Calculated properties

Crystal & Space group & System & Method & Remark & Result & experiment \\
\hline
InGaS$_2$ & - & 2D sheet, two layers, turned 180°, S over Ga & HSE06 & - & theoretical smallest direct gap 2.451 eV & - \\
ScInGa$_2$O$_6$ & P$\bar{3}$m1, #164 & 1 + 1 superlattice & LDA & - & volume 11.0 Å³/atom & - \\
TiMo2RuN2 & Imm2 & - & LAK & doubtful: it includes the strain energy of another functional's geometry & formation energy -0.48 eV/atom & - \\
InGaSSe & - & 2D sheet, two layers, turned 180°, S over Se & HSE06@PBE & - & theoretical band gap 2.10 eV & - \\
cubic Laves phase ZrFe$_2$ & - & - & MACE-MPA-0 (machine-learned potential) & - & formation energy -0.29 eV/atom & formation enthalpy -75 kJ/mol \\
AlGaN2 & P3m1 & 1 + 1 superlattice & RPBE & - & volume 11.7 Å³/atom & - \\
Ru$_2$NiPtGeSi$_3$ & Pm, #6 & 1 + 1 superlattice & MACE-MPA-0 (machine-learned potential) & - & elastic Debye temperature 406.9 K & - \\
ScBiSe$_2$Te & - & 2D sheet, two layers, turned 180°, Te over a deeper Se & PBE+D3(BJ) & doubtful & electron affinity 3.89 eV & - \\
CdHgSTe & P3m1 & - & rSCAN & - & theoretical band gap 0.00 eV & - \\
MoWRu$_4$Co$_2$ & P$\bar{6}$m2, #187 & 2 + 2 superlattice & LDA & - & density of states within about 0.4 eV of the Fermi level 1.183 states/eV per atom; spin polarisation near the Fermi level -0.14 %; largest spin moment on one atom 0.905 μB & - \\
Cs2Ca2Br3Cl3 & P-3m1 & 2 + 2 superlattice & PBE0@PBE & - & theoretical band gap 6.34 eV & - \\
WMoCo6 & P-6m2 & - & PBE & - & net magnetic moment 0.23 μB/atom & - \\